Calculated properties

single interstitial Co atom in a-HfO$_{2}$, total charge 0, sample mean over the set of cells
functional: HSE06 on r2SCAN geometries
remark: not checked against measurements; a learned potential made the glass; a lower path may be missing
migration energy barrier to a distance of 10 Å, referenced to the lowest site: 2.05 eV

Tl interstitial in carbon-doped oxide (SiCOH) with CH3:Si = 2:3, total charge +1, sample mean over the set of cells
functional: DD-PBE0 on r2SCAN geometries
remark: not checked against measurements; the glass is a bond-switching model
migration energy barrier to a distance of 10 Å, referenced to the lowest site: 0.81 eV

an extra Zn atom in hydrogenated amorphous silicon carbonitride (SiCN:H) with 21% H, charge 0, mean over cells
functional: r2SCAN+rVV10 on r2SCAN geometries
remark: not checked against measurements; the glass is a bond-switching model; the guest binds to a flaw of the glass in some cells; may be too low, as a lower state was found; an electronic state is unsure; a lower path may be missing
migration energy barrier to a distance of 10 Å, referenced to the lowest site: 3.14 eV

single Ge atom inserted into an amorphous SiN:H network with 20 at.% H, total charge 0, sample mean over the set of cells
functional: r2SCAN+rVV10 on r2SCAN geometries
remark: not checked against measurements; the glass is a bond-switching model; a lower path may be missing; the guest binds to a flaw of the glass in some cells
migration energy barrier to a distance of 10 Å, referenced to the lowest site: 2.93 eV